First-principles data

In in place of one Si atom 4.2 Å below the Ru/Si-terminated CsCl-type RuSi(110) surface by rev-vdW-DF2 → height of In above the clean surface's top atoms -4.19 Å, displacement of In from the lattice site 0.03 Å, distance from In to the nearest Ru 2.62 Å, distance from In to the nearest Si 2.94 Å, Bader charge of In 0.66 e, largest displacement of a host atom 0.17 Å
Al/Sc-terminated Al3Sc(111) with one Sc atom 0.2 Å below the surface replaced by I, I relaxes off the site by RPBE on rescaled rev-vdW-DF2 geometries (remark: the same calculation in rev-vdW-DF2 missed its lab check on pure metals) → substitution energy (I taken from gaseous HI minus ½ H2, Sc returned to solid Sc) 0.95 eV, segregation energy (from the like site 4.9 Å deep, negative if this site is favored) -4.59 eV
gas-phase dissociative electron attachment e⁻ + Te(SiMe3)Cl → TeCl + SiMe3⁻ by r²SCAN-D4//ωB97X-D3(BJ) (remark: not checked against measurements) → thermochemical threshold energy at 0 K 2.03 eV
TaCl4 (space group C2/m) by RPBE//rev-vdW-DF2 (remark: not checked against measurements) → formation energy -1.23 eV per atom; vs experimental value: formation enthalpy = -705 kJ/mol (monoclinic, 298 K)
SH on P's site in free-standing monolayer phosphorene by rev-vdW-DF2 → most stable charge with Fermi level in mid gap 0.00 e
hexafluorobutadiene adsorbed on bare TiN(100), coverage 0.86 per nm², intact by rev-vdW-DF2 (remark: the same calculation in r2SCAN+rVV10 missed its lab check; partly dissociated, with a bond stretched by over 18%; at best metastable, as a reacted form is lower in r2SCAN+rVV10) → adsorption energy (negative if bound) -1.99 eV
Ta(HN(CH3)2)(N(CH3)2)2N adsorbed on N-terminated ε-TaN(10-11) by RPBE//rev-vdW-DF2 (remark: the same calculation in rev-vdW-DF2 missed its lab check) → formation energy (against Ta(s), CH4(g), NH3(g) and H2(g)) 4.12 eV
adsorbate-free Mo (110) facet, N atom (bonded to H and 2 C, and to Mo of the surface) of intact adsorbed imidazole, coverage 0.89 per nm² by PBEsol ΔSCF on r²SCAN+rVV10 geometries (remark: not checked against measurements) → core-level N 1s binding-energy shift (relative to N bonded to H and 2 C in gaseous imidazole, after adding the adsorbate-free surface's work function) -2.16 eV
rutile TiO2 with 2 Al for Ti and 1 O vacancy in 8 formula units, lowest arrangement found, (110) film clamped to the lattice of IrO2, space group Cm by DFT (PBEsol) (remark: not checked against measurements) → calculated band gap 2.24 eV
amorphous InGaZnO4 (cooled at 270 K/ps), O atom (neighbours Zn at 1.91 Å (which has 4 O), Zn at 1.92 Å (5 O), In at 2.03 Å (5 O)), defect-free, quenched sample 3 by DFT (r2SCAN) (remark: not checked against measurements; a learned potential made the glass) → initial-state O 1s binding-energy shift (relative to its element's mean in the defect-free film) -0.79 eV
ring-opening step cyclo[CCCHCHCHCH]* -> CCHCHCHCHC* on the Ru(0001) surface by rev-vdW-DF2 (remark: not checked against measurements) → reaction energy (each species adsorbed separately) -0.94 eV
GaN, Mg–O complex (Mg_Ga–O_N), charge 0, atom: N with 3 Ga at 1.91 to 1.92 Å and 1 Mg at 2.01 Å, 2.0 Å from the defect by PBEsol ΔSCF on r²SCAN geometries (remark: such values missed their lab check) → core-level N 1s binding-energy shift (relative to the perfect crystal) -0.64 eV
clean GaAs(001)-β2(2×4), reaction AsH3(g) → AsH2* + H* (dissociative adsorption) at the two atoms of one dimer (bare As and bare As), the dimer is a top one, 2.55 nm² cell by RPBE//r²SCAN+rVV10 (remark: r2SCAN+rVV10 missed its lab check on barriers; a higher saddle may lie on the way; the adsorbed state is at another site) → activation barrier (from the adsorbed state) 1.93 eV
ion-pair production in the gas phase (e + W(CO)3(N2) → N2⁺ + W(CO)3⁻ + e) by B2GP-PLYP-D3(BJ)//ωB97X-D3(BJ) (remark: not checked against measurements) → thermochemical threshold energy at 0 K 14.84 eV
CH3NH2* dissociation to CH2NH2* + H* on Si-terminated IrSi(011) (cell axes ordered b < a < c) by r²SCAN+rVV10//rev-vdW-DF2 (remark: the same calculation in rev-vdW-DF2 missed its lab check) → activation barrier from the adsorbed reactant 1.67 eV, energy of the transition state relative to the gas-phase reactant -0.15 eV
clean 2×1-reconstructed Si(001) surface, band of the antisymmetric Si-H stretch of SiH2 bonded to Si (mixed with the Si-H stretch of SiH2 bonded to Ge and Si; one mode per cell) at the reacting site after the step Si2H6(g) → Si2H5* + H* (at the two atoms of one dimer (bare Si and bare Ge)), 2.4 nm² cell by DFT (PBEsol) (remark: not checked against measurements; the product may have lower forms) → infrared intensity (per cell, field normal to the surface) 18 km/mol
an O vacancy in a stack of amorphous SiO2 between TaN(001) electrodes with 4.0 more O per nm², 3.9 Å from the electrode's outer plane at interface 1, in the amorphous SiO2, at a site bonded to 2 Si, 8.0×10¹³ per cm² by DFT (r2SCAN) (remark: one site in one model; in the electrode's N vacancy, the O ends in a void beside the site; not checked against measurements) → scavenging energy to move this site's O into the electrode (negative if favourable) (between the electrode's inner atoms) 3.98 eV, scavenging energy to move this site's O into the electrode (negative if favourable) (in a vacancy of N that the electrode already has) 3.87 eV
monoclinic ZrO2 (space group P21/c), interstitial O, charge +1, spin 1/2, about C1 symmetry, nucleus: Zr with 8 O at 2.07 to 2.59 Å, 2.59 Å from the atom with the most spin by r²SCAN on HSE06 geometries (remark: this charge is never the stable one; the isotropic part is numerically unsure by about 3 MHz; the isotropic part lacks core polarization; in a test radical the isotropic part was over 25% off the all-electron value) → isotropic ⁹¹Zr hyperfine coupling a 2.78 MHz
the reaction N2H4* → 2 NH2* on Mo/N-terminated β-Mo2N(001) by optB88-vdW//rev-vdW-DF2 (remark: not checked against measurements) → reaction energy (each species adsorbed separately) -2.28 eV
Mg2Ir5ZnB2 (space group P4/mbm), r2SCAN structure by r²SCAN+SOC → ballistic conductance per area (across the (001) plane) 0.800 ×10¹⁵ S/m², ballistic conductance per area (across the (100) plane) 0.323 ×10¹⁵ S/m², ballistic conductance per area (across the (110) plane) 0.301 ×10¹⁵ S/m², ballistic conductance per area (across the (101) plane) 0.766 ×10¹⁵ S/m², ballistic conductance per area (across the (111) plane) 0.737 ×10¹⁵ S/m²
OH-terminated α-cristobalite SiO2(101) bearing 4.9 single Si–OH groups per square nanometer, N atom (in C8H26N4Zr; bonded to 2 C and Zr; one of 2 alike) of reacted Zr(NMe2)4 (turned into C8H26N4Zr (with H2 from the slab, on O)), coverage 0.61 per nm² by HSE06 ΔSCF on r²SCAN+rVV10 geometries (remark: its lab check passed, but had no case like this; other products may be lower) → core-level N 1s binding energy (from the vacuum level of the adsorbate-free surface, calibrated to one measured line) 403.47 eV
4H-SiC (space group P63mc), Cr on Si's site, 4H polytype, charge +1, spin 1/2, on the hexagonal site of Si, about C1 symmetry, nucleus: Si with 4 C at 1.87 to 1.91 Å, 3.1 Å from the atom with the most spin, the higher in isotropic coupling's size of 2 such by hybrid DFT (HSE06) → net spin on the atom (in its Voronoi cell) 0.008 electrons, net s spin on the atom (in its PAW sphere) 0.002 electrons, net p spin on the atom (in its PAW sphere) 0.006 electrons
gas-phase ion-pair formation e⁻ + SiH2(iBu) → SiH(iBu)⁺ + H⁻ + e⁻ by ωB97M-V//ωB97X-D3(BJ) (remark: not checked against measurements) → thermochemical threshold energy at 0 K 9.78 eV
aqueous-phase ligand exchange between [Hf(OH)4(H2O)2] and C2H4O3 yielding [Hf(C2H2O3)(OH)2(H2O)3] + H2O, ligand, in any protonation state: glycolate by ωB97M-V/SMD//B3LYP-D4 with 12 explicit outer waters plus a DLPNO-CCSD(T) correction found without them (remark: not checked against measurements, and ωB97M-V/SMD's mean absolute error on binding constants is 1.8 log units) → log10 of the equilibrium constant at 25 °C 8.4